First-principles data

According to transition-state theory on rev-vdW-DF2//r2SCAN+rVV10, the reaction O-[C2H6ClSi]* + MoO2Cl2 → O-MoOCl2(O[C2H6ClSi])* at a full inhibitor layer of dichlorodimethylsilane (bound by SiMe2Cl2 + H* → SiC2H6Cl* + HCl; 2.8 per nm²), less one molecule per cell, on a-SiO2 with a surface OH coverage of 4.1 per nm² (cell footprint 1.45 nm², gas pressure set to 10 Pa) (remark: not checked against measurements; an unconfirmed saddle; one patch of a glass that a learned potential made; the slab has a lower form; with estimated vibrations) has a log10 of the rate constant of the reaction from the adsorbed state in s⁻¹ (400 °C) of -1.2. At the transition-state theory on HSE06-D3(BJ)//r2SCAN+rVV10 level, the reaction N-H* + Hf(NMe2)4 → N-Hf(NMe2)3* + HNMe2 (Hf(NMe2)4 = tetrakis(dimethylamido)hafnium) at a full inhibitor layer of bis(dimethylamino)dimethylsilane (bound by SiMe2(NMe2)2 + H* → SiC4H12N* + C2H7N; 2.0 per nm²), less one molecule per cell, on OH/NH-covered β-Si3N4(0001), with 6.0 OH nm⁻² and 6.0 NH nm⁻² (cell footprint 1.50 nm², gas pressure set to 10 Pa) (remark: not checked against measurements; an unconfirmed saddle; other bonds change too; the slab has a lower form; with estimated vibrations) shows a log10 of the rate constant of the reaction from the adsorbed state in s⁻¹ (250 °C) of -6.3. According to transition-state theory on rev-vdW-DF2//r2SCAN+rVV10, the reaction MoO2Cl2 → MoO2Cl* + Cl* at a full inhibitor layer of 3-hexyne (bound by hexyne → C6H9* + ½ H2; 3.4 per nm²) on pristine W(110) (cell footprint 1.48 nm², gas pressure set to 10 Pa) (remark: not checked against measurements; from a constrained structure, not a true saddle; the top may be a constrained point on the way into the layer; with estimated vibrations) has a log10 of the rate constant of the reaction from the adsorbed state in s⁻¹ (400 °C) of 7.0. At the transition-state theory on optB88-vdW//r2SCAN+rVV10 level, the reaction Ru(tmm)(CO)3 → Ru(tmm)(CO)2* + CO* (Ru(tmm)(CO)3 = tricarbonyl(trimethylenemethane)ruthenium) at a full inhibitor layer of trimethylamine (bound by NMe3 → C3H8N* + ½ H2; 3.2 per nm²), less one molecule per cell, on bare Ru(0001) (1.57 nm² cell, gas at 10 Pa) (remark: not checked against measurements; from a constrained structure, not a true saddle; the inhibitors move aside, over an unknown barrier; the top may be a constrained point on the way into the layer; with estimated vibrations) shows a log10 of the rate constant of the reaction from the adsorbed state in s⁻¹ (250 °C) of 5.5.